C16H11N3 (P-1)
functional: HLE16
remark: doubtful
hole mass (harmonic mean over directions): 4.660 m_e

C20H28Se4 (P-1), on the lattice of C20H28S4
functional: DD-PBE0
computed smallest direct gap: 2.920 eV